{"compound": "As3 Ga5 In1 Sb3", "space_group": "Pm, No. 6", "method": "r²SCAN", "cell parameter a [angstrom]": 7.337, "b-axis lattice constant [angstrom]": 4.223, "lattice parameter c [angstrom]": 10.38}
{"compound": "B1 Ir1", "space_group": "Pnma, No. 62", "system": "(010) surface, 7.6 Å thick layer", "method": "GGA-PBEsol", "work function Φ [eV]": 5.1}
{"compound": "Ca1 Cu11 Si1", "space_group": "P1̄, No. 2", "method": "r²SCAN+D4", "density of states N(E) averaged over approximately EF ± 0.4 eV [states/eV per atom]": 0.303}
{"compound": "Al1 Pt1 Rh2", "space_group": "I4̄m2, No. 119", "system": "neutral V_Rh center (site 2 of 2), vs. pure elements, 32 atoms/cell", "method": "SevenNet-0 (machine-learned potential)", "defect formation energy [eV]": 0.9}
{"compound": "Al2 Ga1 Zr1", "space_group": "I4/mmm, No. 139", "system": "Zn_Ga center, 1/9 substitution", "method": "r²SCAN", "cell parameter a [angstrom]": 3.915, "lattice parameter c [angstrom]": 9.113, "mean distance between the dopant and its 12 nearest neighbours [angstrom]": 2.918, "change in average atomic volume [%]": 0.039}
{"compound": "Ge2 Nb2 Sc1 Y1", "space_group": "P4mm, No. 99", "system": "neutral Sc_Y center, vs. pure elements, 24 atoms/cell", "method": "GGA-PBEsol", "defect formation energy [eV]": 0.0}
{"compound": "Gd2 O7 Si2", "space_group": "C2/m, No. 12", "system": "neutral V_O center (site 1 of 3), cell size N_atoms = 33", "method": "GGA-PBEsol", "mean radial displacement of the defect's first coordination shell (positive outward) [angstrom]": -0.295, "maximum host-atom displacement [angstrom]": 0.295}
{"compound": "As1 Bi1 Ca2 Cd1", "space_group": "Cmc2₁, No. 36", "system": "(100) surface, 4.5 Å thick layer", "method": "HISS+SOC", "calculated smallest direct gap [eV]": 0.610}